Crystal  Space group  Case  Functional  Result
CsSi₃P₂  Cmc2₁, No. 36  -  r²SCAN+rVV10  surface area fraction of the dominant form on the equilibrium crystal shape 61 %; elongation of the Wulff shape 1.04; formation energy at a particle size of 5 nm -0.199 eV atom⁻¹
CoFe₃Sc₂  R3̄m, No. 166  -  DFT-r2SCAN  average vacancy-set energy 3.01 eV
Nb₆NiS₁₄  R3, No. 146  -  r²SCAN+rVV10  formation energy per atom -1.1 eV atom⁻¹
GaSi2C4P  I-42m  (110) surface  DFT-r2SCAN  surface energy 3.0 J/m^2
Mn₂AsTe  P6̄m2, No. 187  -  DFT-r2SCAN  calculated energy gap 0.0 eV
TaHf₆ScGe₁₆  P1, No. 1  -  DFT-r2SCAN  volume 18 Å3/atom
ZnSb2F8  C2/m  -  r²SCAN+rVV10  mass per unit volume 4.93 g/cm3; decomposition energy ΔE_d (compound minus competing phases) 23 meV/atom; atomization energy per atom 3.79 eV atom⁻¹
NiCr₃Ru₄B₈O₂₄  P1̄, No. 2  neutral O vacancy (VO), O-rich limit  DFT-r2SCAN  defect formation energy 5.3 eV
Al₄Ti₈CN₃  P3̄m1, No. 164  -  DFT-r2SCAN  E_surf for the lowest-energy termination of the most easily formed face 1.83 J/m^2; work function of the most stable termination of the lowest-energy surface 4.17 eV
HgW₅Ta₂Ti  P4/nmm, No. 129  -  DFT-r2SCAN  shear elastic modulus 93 GPa; E 241 GPa
Y8O10(O2)F2  C2/m  -  DFT-r2SCAN  mass per unit volume 5.38 g/cm3; decomposition energy ΔE_d (compound minus competing phases) 34 meV/atom; atomization energy per atom 6.88 eV atom⁻¹
VAg₃S₄  P4̄3m, No. 215  -  r²SCAN+rVV10  bulk modulus B 64 GPa